Computed values

Compound & Symmetry & Case & Functional & Remark & Result & expt. \\
\hline
Sn4S5Se3 & P3m1 & - & MACE-MPA-0+D3(BJ) (machine-learned potential) & without LO-TO splitting & highest zone-center phonon 337 cm⁻¹ & - \\
Sn2GeSi3N8 & Pm & (010) in-plane biaxial strain of -2% & PET-OMat-S (machine-learned potential) & - & energy relative to the unstrained cell 10.40 meV/atom; mean in-plane stress, positive in tension -6.574 GPa & - \\
1T-SnSe2 & P-3m1 & +1.2% biaxial strain in the (0001) plane & PET-OMAD-S+D3(BJ) (machine-learned potential) & doubtful: it relaxed to a cell whose proportions differ from the given one's by over 8% & energy relative to the unstrained cell 1.796 meV/atom; mean in-plane stress, positive in tension 0.965 GPa & - \\
Ce2YLuO6 & P3m1 & - & PBEsol & - & formation energy -3.49 eV per atom & - \\
HfSSe & C2/m & - & PBE+D3(BJ) & - & lattice constant a 13.44 Å; lattice constant b 3.656 Å; lattice constant c 6.321 Å; density 6.959 g/cm³; mean distance to the nearest neighbour 2.579 Å; β of the conventional cell 117.1 ° & - \\
Cd2Hg2S3Se & P3m1 & -2% biaxial strain in the (10-10) plane & PET-OMat-S (machine-learned potential) & - & energy relative to the unstrained cell 4.862 meV/atom; mean in-plane stress, positive in tension -1.416 GPa & - \\
ZnPb & Pmma & - & BLYP & - & volume 28.1 Å³ per atom & - \\
titanium(IV) oxide (TiO2) & P42/nmc & - & PBEsol & without LO-TO splitting & highest zone-center phonon 674 cm⁻¹ & TiO2 (rutile, P42/mnm): highest zone-centre phonon 826 cm⁻¹ (B2g, highest Raman-active mode) \\
zinc metagermanate ilmenite & - & under an applied pressure of 4.5 GPa & HSE06@PBE & - & theoretical band gap 4.49 eV & - \\
indium monophosphide (InP) & - & (001) in-plane biaxial strain of -1% & PET-OMat-S (machine-learned potential) & - & energy relative to the unstrained cell 1.430 meV/atom; mean in-plane stress, positive in tension -0.859 GPa & - \\
GaScAl2O6 & R3 & - & GLLB-SC & - & theoretical band gap 7.74 eV & - \\
SnSi5C6 & Cm & - & GLLB-SC & - & hole mass (harmonic mean over directions) 0.554 m_e & - \\